Calculated properties

an interface-adjacent O vacancy for o-HfO2(100) on a-Al2O3 (0.1 Å into the amorphous Al2O3 from interface 2, at a site bonded to 2 Al + 2 Hf, Fermi level at the VBM of orthorhombic HfO2, against O2 molecules) was studied in HSE06 (remark: one site in one model; a lower structure may be missing; not checked against measurements), where its formation energy (charge +2) equals -2.70 eV.
the elementary step SiH4* + F* ⟶ SiH3* + HF* on F-precovered Mo(321) at 10.8 F per nm² (surface cell area 1.11 nm²) was studied in r2SCAN+rVV10//rev-vdW-DF2 (remark: the same calculation in rev-vdW-DF2 missed its lab check on clean surfaces' barriers; the layer rearranges into a higher form than its reference, and a lower one may exist; an adsorbed state may be short-lived; it may split as it lands), where its activation barrier from the separately adsorbed reactants equals 1.62 eV.